{"formula": "NiSi2", "sg": "Fm-3m", "case": "randomly distributed substitutional Co on Ni sites, 12.1 defects per 100 lattice sites, i.e. 36% of the Ni sublattice", "xc": "r2SCAN on PBEsol geometries", "approximate percentage of the projected density of states at EF on Ni atoms [%]": 40, "approximate percentage of the projected density of states at EF on Si atoms [%]": 32, "approximate percentage of the projected density of states at EF on Co atoms [%]": 29}
{"formula": "YAl", "sg": "Cmcm", "case": "random distribution of yttrium vacancies, 6.2 defects per 100 lattice sites, i.e. 12% of the Y sublattice", "xc": "r2SCAN on PBEsol geometries", "remark": "even the perfect host changes shape in PBEsol, so it may not keep this structure; the lattice partly rebuilt itself on relaxing; a cell changed shape, which a film might not allow", "approximate percentage of the projected density of states at EF on Y atoms [%]": 91, "approximate percentage of the projected density of states at EF on Al atoms [%]": 9}